Computed values

crystal & space group & method & result \\
\hline
Y$_{8}$RhZn$_{2}$ & C2/m & DFT-r2SCAN & Y 4d electron count per atom (filled states) 2.2; normalized first moment of the occupied Y 4d projected density of states about E$_{F}$ -1.42 eV; Rh 4d electron count per atom (filled states) 8.4; normalized first moment of the occupied Rh 4d projected density of states about E$_{F}$ -2.74 eV; Zn 3d electron count per atom (filled states) 9.9; normalized first moment of the occupied Zn 3d projected density of states about E$_{F}$ -7.27 eV \\
Zr$_{3}$Cu$_{4}$Sn$_{6}$ & I4/mmm & DFT-r2SCAN & Sn 5p electron count per atom (filled states) 3.0; normalized first moment of the occupied Sn 5p projected density of states about E$_{F}$ -3.45 eV \\
Zr$_{2}$RhIrGe$_{2}$ & Pmc2$_{1}$ & DFT-r2SCAN & Zr 4d electron count per atom (filled states) 3.0; normalized first moment of the occupied Zr 4d projected density of states about E$_{F}$ -2.50 eV; Rh 4d electron count per atom (filled states) 8.3; normalized first moment of the occupied Rh 4d projected density of states about E$_{F}$ -3.01 eV; Ir 5d electron count per atom (filled states) 8.0; normalized first moment of the occupied Ir 5d projected density of states about E$_{F}$ -3.26 eV \\
Er$_{4}$Rh$_{7}$Sb$_{6}$ & Im$\bar{3}$m & DFT-r2SCAN & Er 5d electron count per atom (filled states) 2.2; normalized first moment of the occupied Er 5d projected density of states about E$_{F}$ -3.34 eV; Rh 4d electron count per atom (filled states) 8.4; normalized first moment of the occupied Rh 4d projected density of states about E$_{F}$ -2.90 eV; Sb 5s electron count per atom (filled states) 1.5; normalized first moment of the occupied Sb 5s projected density of states about E$_{F}$ -10.64 eV \\
Ba2Pd3Ag & R-3m & DFT-r2SCAN & Ba 5p electron count per atom (filled states) 6.0; normalized first moment of the occupied Ba 5p projected density of states about E$_{F}$ -14.13 eV; Pd 4d electron count per atom (filled states) 9.6; normalized first moment of the occupied Pd 4d projected density of states about E$_{F}$ -2.71 eV; Ag 4d electron count per atom (filled states) 9.8; normalized first moment of the occupied Ag 4d projected density of states about E$_{F}$ -5.18 eV \\
Fe$_{15}$GaGe$_{4}$ & P4/mmm & DFT-r2SCAN & Fe 3d electron count per atom (filled states) 6.8; normalized first moment of the occupied Fe 3d projected density of states about E$_{F}$ -2.80 eV; Ga 4s electron count per atom (filled states) 1.3; normalized first moment of the occupied Ga 4s projected density of states about E$_{F}$ -7.70 eV; Ga 4p electron count per atom (filled states) 2.7; normalized first moment of the occupied Ga 4p projected density of states about E$_{F}$ -4.02 eV \\
Bi$_{3}$Mn$_{2}$O$_{7}$ & P2$_{1}$ & r2SCAN+U & Bi 6s electron count per atom (filled states) 1.7; centroid of the occupied Bi 6s PDOS (E$_{VBM}$ = 0) -8.88 eV; Bi 6p electron count per atom (filled states) 1.4; centroid of the occupied Bi 6p PDOS (E$_{VBM}$ = 0) -4.03 eV; Mn 3d electron count per atom (filled states) 5.0; centroid of the occupied Mn 3d PDOS (E$_{VBM}$ = 0) -2.99 eV \\
C$_{4}$H$_{8}$Cl$_{3}$MnN & Cmc2$_{1}$ & r2SCAN+rVV10 & C 2p electron count per atom (filled states) 2.9; centroid of the occupied C 2p PDOS (E$_{VBM}$ = 0) -5.43 eV; Cl 3p electron count per atom (filled states) 5.7; centroid of the occupied Cl 3p PDOS (E$_{VBM}$ = 0) -2.65 eV \\